Calculated properties

KZrF5 (Immm); DFT-PBEsol (remark: without LO-TO splitting); highest zone-center phonon frequency 591 cm⁻¹
ZrAuIn (P-62m); DFT-PBEsol (remark: without LO-TO splitting); highest zone-center phonon frequency 186 cm⁻¹
MnFe3CoNi (P4mm); MACE-MPA-0 (machine-learned potential) (remark: without LO-TO splitting); highest zone-center phonon frequency 247 cm⁻¹
Co6Ga5Ge (Cmmm); PET-OMat-S (machine-learned potential) (remark: without LO-TO splitting); highest zone-center phonon frequency 255 cm⁻¹
Rh7Al3 (C2/m); PET-MAD-S 1.6 (machine-learned potential) (remark: without LO-TO splitting); highest zone-center phonon frequency 357 cm⁻¹
CoCu3 (C2/m); MACE-MPA-0 (machine-learned potential) (remark: without LO-TO splitting); highest zone-center phonon frequency 241 cm⁻¹
V7Pt (I4/mmm); MEAM (force field) (remark: without LO-TO splitting); highest zone-center phonon frequency 260 cm⁻¹
PtAu3In2 (C2/m); DFT-PBEsol (remark: without LO-TO splitting); highest zone-center phonon frequency 181 cm⁻¹
PtPdTe2Se2 (Pc); SevenNet-0 (machine-learned potential) (remark: without LO-TO splitting); highest zone-center phonon frequency 139 cm⁻¹
Ca2Cu2Ga (C2/c); PET-MAD-S 1.6 (machine-learned potential) (remark: without LO-TO splitting); highest zone-center phonon frequency 207 cm⁻¹
Ti2Nb2CN3 (C2/m); DFT-PBEsol (remark: without LO-TO splitting); highest zone-center phonon frequency 732 cm⁻¹
HfZr2Rh3 (Immm); DFT-PBEsol (remark: without LO-TO splitting); highest zone-center phonon frequency 194 cm⁻¹
Sc6GeTe5 (C2/m); MACE-MPA-0 (machine-learned potential) (remark: without LO-TO splitting); highest zone-center phonon frequency 226 cm⁻¹
Ca5Mg4Y (P4/mmm); PET-OMat-S (machine-learned potential) (remark: without LO-TO splitting); highest zone-center phonon frequency 200 cm⁻¹
ZrTeSe4 (C2/m); MACE-MPA-0+D3(BJ) (machine-learned potential) (remark: without LO-TO splitting); highest zone-center phonon frequency 223 cm⁻¹
In4AlP2Sb3 (C2); DFT-PBEsol (remark: without LO-TO splitting); highest zone-center phonon frequency 397 cm⁻¹
CaPtAl (P4/nmm); MACE-MPA-0 (machine-learned potential) (remark: without LO-TO splitting); highest zone-center phonon frequency 302 cm⁻¹
HfTi2C2N (I4mm); DFT-PBEsol (remark: without LO-TO splitting); highest zone-center phonon frequency 688 cm⁻¹
Cr2CoB2 (P4/mbm); DFT-PBEsol (remark: without LO-TO splitting); highest zone-center phonon frequency 793 cm⁻¹
Ir4Rh5Ni (P4/mmm); DFT-PBEsol (remark: without LO-TO splitting); highest zone-center phonon frequency 253 cm⁻¹
RuRh2Pt6 (C2/m); PET-OMAD-S (machine-learned potential) (remark: without LO-TO splitting); highest zone-center phonon frequency 206 cm⁻¹
Co2Pt4Ni3 (C2/m); MACE-MPA-0 (machine-learned potential) (remark: without LO-TO splitting); highest zone-center phonon frequency 244 cm⁻¹
Y2ScZn (P4mm); DFT-PBEsol (remark: without LO-TO splitting); highest zone-center phonon frequency 183 cm⁻¹
Mg2MnGaN4 (Pmn21); PET-OMat-S (machine-learned potential) (remark: without LO-TO splitting); highest zone-center phonon frequency 714 cm⁻¹
HfIr5Al4 (P4/mmm); DFT-PBEsol (remark: without LO-TO splitting); highest zone-center phonon frequency 448 cm⁻¹
Y8Ti (I4/mmm); PET-MAD-S 1.6 (machine-learned potential) (remark: without LO-TO splitting); highest zone-center phonon frequency 141 cm⁻¹
Co3Ag (P-6m2); DFT-PBEsol (remark: without LO-TO splitting); highest zone-center phonon frequency 307 cm⁻¹
MgHgS2 (Pna21); DFT-PBEsol (remark: without LO-TO splitting); highest zone-center phonon frequency 349 cm⁻¹
Hf2Se3 (P21/m); PET-MAD-S 1.6 (machine-learned potential) (remark: without LO-TO splitting); highest zone-center phonon frequency 235 cm⁻¹
LaLuO3 (P63/mmc); DFT-PBEsol (remark: without LO-TO splitting); highest zone-center phonon frequency 585 cm⁻¹
Ta2WMo3N4 (P4mm); MACE-MPA-0 (machine-learned potential) (remark: without LO-TO splitting); highest zone-center phonon frequency 490 cm⁻¹
W2Mo2Co (Cm); EAM (force field) (remark: without LO-TO splitting); highest zone-center phonon frequency 249 cm⁻¹